Calculated properties

With DFT-PBEsol, we obtain for a 2-atom Ni cluster on monolayer MoSe2 (lowest form found, unreacted with the surface) (remark: the same calculation in r2SCAN+rVV10 missed its lab check; rests on an intact structure that is metastable against reacting with the surface) an energy gain per atom on clustering of isolated adatoms (positive if clustering is favourable) of -0.03 eV, an energy cost of splitting off one atom as an isolated adatom of -0.07 eV, an energy per metal atom referenced to the bulk phase of the metal of 1.90 eV and a per-atom atomization energy of the supported cluster, to free atoms and the bare surface of 3.56 eV.
Calculations on an O atom (bonded to 3 In; 3.92 Å from the defect) at an O vacancy (charge +2; the missing O was bonded to 3 In; nearest metals In at 2.6 Å, In at 2.6 Å, In at 2.7 Å, In at 3.1 Å and In at 3.5 Å) in amorphous In-Ga-Zn oxide (In:Ga:Zn = 3:1:1) with DFT-r2SCAN (remark: not checked against measurements; a learned potential made the glass; without the cell's charged background, about 0.2 eV higher per unit of positive charge; with the core hole its sign may differ) yield an O 1s binding energy shift in the initial-state approximation, relative to the O mean in the pristine film of -0.17 eV and an initial-state oxygen 1s core-electron binding energy minus that of the same atom without the defect of 0.25 eV.
With DFT-r2SCAN, we obtain for Va_N in wurtzite aluminium nitride in P63mc (total magnetization (μB): 1 for q = +2, 0 for q = +1) (remark: such values missed their lab check) a 0 K emission peak width (FWHM) for capture of a CBM electron by the +2 charge state of 0.55 eV.
With DD-PBE0, we obtain for interstitial O in a non-crystalline In-Ga-Zn mixed oxide (In:Ga:Zn = 3:2:1 by moles of metal) (EF = E_CBM, μ_O = ½E(O2), peroxide site, bond lengths at q = 0: O(1)–Ga 1.86 Å, O(1)–In 2.18 Å, O(2)–Ga 2.16 Å, O(2)–In 2.17 Å) (remark: a learned potential made the glass; not checked against measurements, and a related check on crystals missed; a single hole may be bound too weakly; one site in one model; includes a lasting rearrangement of the glass) a ΔEf (charge -1) of 0.04 eV.
With optB88-vdW//rev-vdW-DF2, we obtain for CH2CHC adsorbed on Si-terminated ZrSi2(021) (axes c < a < b) (remark: the same calculation in rev-vdW-DF2 missed its lab check) a formation energy w.r.t. CH4(g) + H2(g) of 2.82 eV.
With DFT-r2SCAN, we obtain for an O atom (bonded to 2 In and 1 Ga; 3.20 Å from the defect) at an O vacancy holding one H (charge +1; as H on metal; the missing O was bonded to 3 In; nearest metals In at 2.0 Å, In at 2.2 Å, In at 2.3 Å, Ga at 3.2 Å and Zn at 3.6 Å) in InGaZnO4 (amorphous, low density, 4.75 g/cm³) (remark: such values missed their lab check; a learned potential made the glass) a ¹⁷O C_Q of 4.63 MHz and an electric-field-gradient (EFG) asymmetry η of 0.66.
Calculations on the reaction O-H* + Hf(NEtMe)4 → O-Hf(NEtMe)3* + HNEtMe (Hf(NEtMe)4 = tetrakis(ethylmethylamido)hafnium) at a full inhibitor layer of aniline (bound by aniline + OH* → C6H6N* + H2O; 4.2 per nm²) on OH-terminated amorphous HfO2 (6.7 OH nm⁻²) (supercell area of 1.19 nm²) with r²SCAN+rVV10 (remark: a surface atom is drawn up, over an unknown barrier; an unconfirmed saddle; one patch of a glass that a learned potential made) yield a reacting H–N bond distance at the saddle point of 1.52 Å, a reacting Hf–O bond distance at the saddle point of 2.46 Å, a reacting O–H bond distance at the saddle point of 1.10 Å and a reacting Hf–N bond distance at the saddle point of 2.21 Å.
Calculations on gaseous Ru(cod) (name: (1,5-cyclooctadiene)ruthenium) with ωB97X-D3(BJ) yield a length of the shortest bond between central Ru and ligand C of 2.018 Å and a longest Ru–C distance from the central atom to a ligand of 2.035 Å.
With RPBE + harmonic transition-state theory on rescaled r²SCAN geometries and vibrations, we obtain for O migration by the interstitial mechanism in Ta2N in P-31m (in the slowest direction, along [001]) (remark: not checked against measurements) a log10 diffusivity (m²/s, T = 100 °C) of -30.7, a log10 diffusivity (m²/s, T = 400 °C) of -19.8, a log10 diffusivity (m²/s, T = 800 °C) of -14.8, a diffusion activation energy Q (from the slope of the Arrhenius plot at 400 °C) of 1.80 eV and a log₁₀ of the diffusivity prefactor in m²/s at 400 °C of -6.3.
With HSE06-D3(BJ) on r²SCAN+rVV10 geometries, we obtain for a single Cl atom on a pristine freestanding 1H-WS2 monolayer (translocation transition state) a total magnetic moment of 1 μ_B and a computed E_gap(Γ) for a sheet supercell of 81 atoms of 0.59 eV.
Calculations on initially bare W(110), after adsorbing 4.7 F per nm² (0.85 nm² cell) with r²SCAN+rVV10 yield an average Bader charge, before surface modification, on surface W atoms that receive 1 added F of -0.07 e, a q_W from Bader analysis, averaged over surface W with 1 bonded added F, after modification of 0.22 e, a starting mean length of the surviving W–W back bonds at surface W to which 1 added F will be bonded of 2.717 Å and an avg. W-W back bond length, modified surface, intact bonds, surface W with 1 added F of 2.727 Å.
With r²SCAN ΔSCF on r²SCAN+rVV10 geometries, we obtain for a Ru atom (in O3Ru; bonded to 3 O, and to Ge of the surface) of reacted RuO4 (split into O3Ru (on Ge and Si) and O (on Si)) on dimerized (100) surface of Si0.5Ge0.5 with (2×1) periodicity and one hydrogen atom adsorbed on each dimer atom (coverage 0.82 × 10¹⁴ cm⁻²) (remark: not checked against measurements; one random arrangement of the alloy; other products may be lower; less sure for a transition metal in a compound) a Ru 3d5/2 binding-energy shift excluding final-state relaxation, relative to Ru coordinated to 4 O in gaseous RuO4 of -4.26 eV.
Calculations on Sr-doped wurtzite Zn0.67Mg0.33O with Sr on 4.17% of cation sites (zero external stress, random alloy modelled by one Zn30Mg16Sr2O48 SQS, no domain walls) with DFT (LDA) (remark: the same calculation in r2SCAN+rVV10 missed its lab check) yield a d33 piezoelectric coefficient of 17.7 pm/V, a d31 piezoelectric coefficient of -8.0 pm/V, a d15 piezoelectric coefficient of -12.3 pm/V and a substrate-clamped piezoelectric response d33,f along c of 8.19 pm/V.
Calculations on the reaction HfF3(OH)(g) + e⁻ → HfF3⁻(g) + OH(g) with PBE0-D3(BJ)//ωB97X-D3(BJ) (remark: not checked against measurements) yield a thermochemical threshold at 0 K of 4.49 eV.
With transition-state theory on CCSD(T)//PBE0-D3(BJ), we obtain for the gas-phase reaction Ba(Me-amd)2 + H2O → Ba(OH)(Me-amd) + HMe-amd (Me-amd: N,N'-dimethylacetamidinato) (remark: not checked against measurements; the saddle lies below the separated products; the reactants first form a complex; the barrier from the reactants' complex may be much higher) a log10 of the pseudo-first-order rate coefficient (s⁻¹) at 200 °C under 100 Pa of the co-reactant of 6.5.
With transition-state theory on HSE06-D3(BJ)//r²SCAN+rVV10, we obtain for the reaction SiMe3Cl → SiMe3* + Cl* (dissociative adsorption) on bare Si(100) showing the p(2×2) buckled-dimer structure (surface supercell of 1.18 nm²) (remark: r2SCAN+rVV10 missed its lab check on barriers) a common logarithm of the barrier-crossing frequency per free site, in s⁻¹, from the gas at 1 Torr and 200 °C of 4.6, a common logarithm of the barrier-crossing frequency per free site, in s⁻¹, from the gas at 1 Torr and 300 °C of 3.9, a common logarithm of the barrier-crossing frequency per free site, in s⁻¹, from the gas at 1 Torr and 400 °C of 3.4, a log10 of the rate constant in s⁻¹ from the adsorbed state at 100 °C of 7.1, a log10 of the rate constant in s⁻¹ from the adsorbed state at 200 °C of 8.0 and a log10 of the rate constant in s⁻¹ from the adsorbed state at 300 °C of 8.7.
With scalar-relativistic MP2, we obtain for an isolated pair of neutral Pd and Ba atoms (lowest electronic state found, relative to the separate atoms) (remark: not checked against measurements) an interaction energy at a separation of 2.2 Å of -2.501 eV.
With DFT-r2SCAN, we obtain for Si on C's site near the interface of SiO2 on 4H-SiC(11-20) (3.7 Å into the 4H-SiC from interface 2, at a site bonded to 4 Si, Fermi level at the VBM of 4H-SiC, against Si and graphite) (remark: one site in one model; includes a wider rearrangement of the stack; not converged with the cell's size; its depth differs with its charge; not checked against measurements) a ΔEf, charge state +4 of 0.65 eV, a ΔEf, charge state +3 of 1.10 eV and a ΔEf, charge state +2 of 1.71 eV.
Calculations on tetrakis(dimethylamido)hafnium adsorbed on a full inhibitor layer of trimethylamine (bound by NMe3 → C3H8N* + ½ H2; 3.2 per nm²) on pristine Ru(0001) (supercell area of 1.57 nm²) with transition-state theory on rev-vdW-DF2//r²SCAN+rVV10 (remark: not checked against measurements; with estimated vibrations) yield a log10 of the molecular desorption rate constant in s⁻¹ at 150 °C of 12.4.
Calculations on an In atom (with a share of the trapped electrons; neighbours O at 2.15, 2.21, 2.24 and 2.26 Å; nearest metal Zn at 2.72 Å; 4.64 Å from the defect) at an O vacancy holding one H (charge -1; as H on metal; the missing O was bonded to 1 In, 1 Ga and 2 Zn; nearest metals Zn at 1.9 Å, Ga at 1.9 Å, In at 2.2 Å, Zn at 2.3 Å and Zn at 3.4 Å) in amorphous In-Ga-Zn-O (In:Ga:Zn = 5:1:6) with DFT-r2SCAN (remark: a learned potential made the glass; it may ionize in a larger cell; metals trap two of the electrons, and in HSE06 such forms are almost never as stable as charge +1) yield an increase in s-electron count within the atomic sphere relative to the same atom without the defect of 0.13.
With RPBE//rev-vdW-DF2, we obtain for MoO2Br2* → MoOBr2* + O* on Mo(110) precovered with 14.3 Zn/nm² (A = 1.12 nm²) (remark: DFT didn't follow the whole path) a forward barrier Ea,fwd, referenced to the adsorbed reactant of 1.25 eV, an ETS relative to the gas-phase reactant of 1.33 eV and a transition-state destabilization relative to the clean surface, both energies referenced to the gas (positive = less stable) of 4.30 eV.
With ωB97X-D3(BJ), we obtain for gaseous SrH2⁺ (doublet, rearranged, cation of: strontium dihydride) a zero-point vibrational energy (ZPVE) of 0.314 eV.
Calculations on tetragonal (P42/nmc) HfO2 with Al on 6.25% of the cation sites, Ce on 3.12% of the cation sites and compensating vacancies on 1.56% of the O sites (stress-free, one quasi-random Hf29Al2CeO63 cell) with r²SCAN+rVV10 (remark: not checked against measurements; the tetragonal cell is distorted, and is tetragonal only on average) yield a B_VRH of 199 GPa and a shear modulus (Voigt–Reuss–Hill average) of 69 GPa.
Calculations on a single gas-phase pair of neutral Rb and Ir atoms (lowest-energy spin-unrestricted solution found) with scalar-relativistic LDA (remark: unlike r2SCAN's) yield a 2M_S at R = 2 Å of 0.00.